When an Al atom (in AlCl2; bonded to 2 Cl, and to 2 O of the surface) of reacted AlCl3 (split into AlCl2 (on Hf and O) and Cl (on Hf)) on clean monoclinic HfO2(001) surface (θ = 0.95 nm⁻²) is calculated with r2SCAN+rVV10 (remark: the surface is metastable, as it has a lower form; other products may be lower), the shortest Al–Cl bond length is 2.08 angstrom, the d_max(Al–Cl) is 2.23 angstrom, the shortest Al–O bond length to the surface is 1.71 angstrom, the largest Al(adsorbate)–O(surface) bond distance is 1.79 angstrom and the height z (z = 0 at the top heavy atom of the adsorbate-free surface) is 1.4 angstrom.